First-principles data

We ran CCSD(T)//ωB97X-D3(BJ) on the gas-phase ligand exchange Co(CH2CHCH2)(CO)3 + AlH3 → CoH(CO)3 + AlH2(CH2CHCH2) (remark: not checked against measurements; a large T1 diagnostic) and found that its enthalpy of reaction at 298 K is 84.0 kJ/mol. We ran r2SCAN ΔSCF on the Bᵢ defect in cubic C (Fd-3m) (charge +1, atom: C with 4 C at 1.40 to 1.58 Å, 2.2 Å from the defect) (remark: such values missed their lab check) and found that its C 1s BE shift vs. pristine crystal is 1.32 eV, its C 1s initial-state CLS vs. defect-free bulk is 1.34 eV and its ΔE_B(C 1s) due to final-state effects (vs. the pristine host) is -0.02 eV. When Si dangling bond back-bonded to two Si and one O near the HfO₂/Si(001) interface (0.6 Å into the Si from interface 2, the lower (001) face of Si against HfO2, total charge +1, reaction: Si-H → bare Si + H in a nearby bond) is calculated with HISS (remark: one path at one site in one model; the same calculation in HSE06 missed its lab check), the energy of the transition state relative to the neutral passivated site alone and a hole at the valence edge of Si is 2.24 eV and the energy of the final state relative to the neutral passivated site alone and a hole at the valence edge of Si is 1.51 eV. When an O atom (bonded to 2 In and 2 Zn; 2.64 Å from the defect) at an O vacancy holding one H (charge +1; as H on metal; the missing O was bonded to 2 In and 1 Zn; nearest metals In at 2.0 Å, Zn at 2.1 Å, In at 2.1 Å, Ga at 3.5 Å and In at 3.5 Å) in amorphous indium gallium zinc oxide with an atomic ratio of In:Ga:Zn = 4:2:3 is calculated with LAK on r2SCAN geometries (remark: such values missed their lab check; a learned potential made the glass), the ¹⁷O C_Q is 1.49 MHz.